DFT results

the 180° domain wall on (10-10) in wurtzite Al0.417Ga0.583N, the zigzag inversion boundary IDB*, one random arrangement of 216 sites by PBEsol on r²SCAN+rVV10 geometries (remark: not checked against measurements) => σ_DW 300 mJ/m², average domain wall migration barrier per unit area for a one-step advance of a flat wall 525 mJ/m²
180° domain boundary on (21-30) in wurtzite Ga0.565Sc0.435N, IDB* wall with one kink per 2.5 unit cells, moving by kink propagation, one random alloy configuration with 216 sites by HSE06 on r²SCAN+rVV10 geometries (remark: not checked against measurements) => σ_DW 203 mJ/m²
180° domain boundary on (21-30) in wurtzite AlN, IDB* with kinks 2.5 u.c. apart, migration step = shift of the existing kinks, +3% biaxial strain ⊥ c by r²SCAN+rVV10 (remark: not checked against measurements) => σ_DW 249.5 mJ/m², domain-wall migration barrier per unit area 145.2 mJ/m², E_c for barrierless motion of the whole domain wall (0 K) 20 MV/cm, polarisation difference between the two domains separated by the wall 241.7 μC/cm²
(100)-oriented 180° domain wall in tetragonal PbTi0.750Zr0.250O3, one random 180-site configuration by r²SCAN on r²SCAN+rVV10 geometries (remark: not checked against measurements) => σ_DW 168 mJ/m², average domain wall migration barrier per unit area for a one-step advance of a flat wall 64 mJ/m²